Calculations on MeNH2 adsorbed on α-quartz SiO2(0001) with 9.7 geminal silanols per nm² (not dissociated, surface concentration 0.70E14 cm-2) with r²SCAN+rVV10 yield an E_def(surface) of 0.50 eV, a deformation energy of the adsorbate of 0.01 eV, an interaction term of the adsorption energy, with adsorbate and surface in their deformed geometries of -1.25 eV and an adsorption energy contribution from nonlocal vdW correlation of -0.15 eV. With r²SCAN+rVV10, we obtain for SiH₃Cl adsorbate on a hydroxylated TiO₂(001) anatase surface with a terminal OH coverage of 4.7 per nm² (not dissociated, surface concentration 0.78E14 cm-2) (remark: partly dissociated, with a bond stretched by over 18%; the real surface's reconstruction is left out) an E_def(surface) of 1.84 eV, a deformation energy of the adsorbate of 2.73 eV, an interaction term of the adsorption energy, with adsorbate and surface in their deformed geometries of -5.29 eV, an adsorption energy contribution from nonlocal vdW correlation of -0.34 eV, a ZPE change on adsorption of 0.07 eV and a maximum adsorbate vibrational wavenumber (harmonic approximation) of 2289 cm-1. With r²SCAN+rVV10, we obtain for atomic H adsorbed on hydroxylated α-Al2O3(0001), with 5.1 terminal OH and 5.1 bridging OH per nm² (coverage of 0.73 × 10¹⁴ cm⁻²) an E_def(surface) of 0.08 eV, an interaction term of the adsorption energy, with adsorbate and surface in their deformed geometries of -0.32 eV, an adsorption energy contribution from nonlocal vdW correlation of -0.05 eV, a ZPE change on adsorption of 0.10 eV and a maximum adsorbate vibrational wavenumber (harmonic approximation) of 744 cm-1. With r²SCAN+rVV10, we obtain for MeSO3H adsorbed on amorphous Si3N4 with 4.3 NH2 and 4.3 NH per nm² (not dissociated, surface concentration 0.86E14 cm-2) (remark: one small patch, and a learned potential made the glass; the surface is metastable, as it has a lower form; at best metastable, as a reacted form is lower in r2SCAN+rVV10) an E_def(surface) of 0.13 eV, a deformation energy of the adsorbate of 0.03 eV, an interaction term of the adsorption energy, with adsorbate and surface in their deformed geometries of -0.82 eV and an adsorption energy contribution from nonlocal vdW correlation of -0.30 eV. With r²SCAN+rVV10, we obtain for iPrOH adsorbed on bare RuAl(110) (coverage 1.00 per nm², intact) an E_def(surface) of 0.04 eV, a deformation energy of the adsorbate of 0.03 eV, an interaction term of the adsorption energy, with adsorbate and surface in their deformed geometries of -1.08 eV and an adsorption energy contribution from nonlocal vdW correlation of -0.32 eV. Calculations on CHF₃ adsorbed on silicon (100)-(2×1) with one NH₂ and one H on every dimer, the NH₂ groups lined up on the same side of the row (not dissociated, surface concentration 0.85E14 cm-2) with r²SCAN+rVV10 yield an E_def(surface) of 0.05 eV, a deformation energy of the adsorbate of 0.01 eV, an interaction term of the adsorption energy, with adsorbate and surface in their deformed geometries of -0.34 eV, an adsorption energy contribution from nonlocal vdW correlation of -0.13 eV, a ZPE change on adsorption of 0.01 eV and a maximum adsorbate vibrational wavenumber (harmonic approximation) of 3113 cm-1. Calculations on MgCp2 adsorbed on bare Ge(100), with buckled dimers (p(2×2)) (not dissociated, surface concentration 0.78E14 cm-2) with r²SCAN+rVV10 (remark: partly dissociated, with a bond stretched by over 18%) yield an E_def(surface) of 0.49 eV, a deformation energy of the adsorbate of 2.08 eV, an interaction term of the adsorption energy, with adsorbate and surface in their deformed geometries of -3.92 eV and an adsorption energy contribution from nonlocal vdW correlation of -0.47 eV. With r²SCAN+rVV10, we obtain for AlCl₃/In₀.₅Ga₀.₅As(110), clean surface (not dissociated, surface concentration 0.69E14 cm-2) (remark: the alloy is an ordered stand-in) an E_def(surface) of 0.45 eV, a deformation energy of the adsorbate of 1.06 eV, an interaction term of the adsorption energy, with adsorbate and surface in their deformed geometries of -3.69 eV, an adsorption energy contribution from nonlocal vdW correlation of -0.35 eV, a ZPE change on adsorption of 0.02 eV and a maximum adsorbate vibrational wavenumber (harmonic approximation) of 538 cm-1. With r²SCAN+rVV10, we obtain for WCl5 adsorbed on TiN(111), with a full layer of NH in the places of the next N (coverage 1.08 per nm², intact) (remark: an idealized termination) an E_def(surface) of 0.09 eV, a deformation energy of the adsorbate of 0.30 eV, an interaction term of the adsorption energy, with adsorbate and surface in their deformed geometries of -2.19 eV, an adsorption energy contribution from nonlocal vdW correlation of -0.49 eV, a ZPE change on adsorption of 0.00 eV and a maximum adsorbate vibrational wavenumber (harmonic approximation) of 425 cm-1. With r²SCAN+rVV10, we obtain for HNMe2-adsorbed clean Ta(110) slab (not dissociated, surface concentration 0.81E14 cm-2) an E_def(surface) of 0.29 eV, a deformation energy of the adsorbate of 0.04 eV, an interaction term of the adsorption energy, with adsorbate and surface in their deformed geometries of -1.77 eV and an adsorption energy contribution from nonlocal vdW correlation of -0.31 eV. Calculations on acetylacetone (enol) adsorbed on hydroxylated bixbyite Y2O3(111), with 3.1 bridging OH per nm² (not dissociated, surface concentration 0.52E14 cm-2) with r²SCAN+rVV10 (remark: at best metastable, as a reacted form is lower in r2SCAN+rVV10) yield an E_def(surface) of 1.39 eV, a deformation energy of the adsorbate of 2.25 eV, an interaction term of the adsorption energy, with adsorbate and surface in their deformed geometries of -5.25 eV and an adsorption energy contribution from nonlocal vdW correlation of -0.49 eV. With r²SCAN+rVV10, we obtain for butanal adsorbed on diamond(100)-(2×1), with one H on each dimer atom (not dissociated, surface concentration 0.99E14 cm-2) an E_def(surface) of 0.00 eV, a deformation energy of the adsorbate of 0.00 eV, an interaction term of the adsorption energy, with adsorbate and surface in their deformed geometries of -0.40 eV and an adsorption energy contribution from nonlocal vdW correlation of -0.30 eV.